DFT results

Ba6Ag2Ga (Fmmm) by r2SCAN+rVV10 → plasma frequency 2.54 eV, rms Fermi velocity 3.37 ×10⁵ m/s, resistivity times mean free path 27.5 ×10⁻¹⁶ Ω m², lowest plasma frequency 2.39 eV, highest plasma frequency 2.78 eV, resistivity times mean free path along best axis 23.1 ×10⁻¹⁶ Ω m²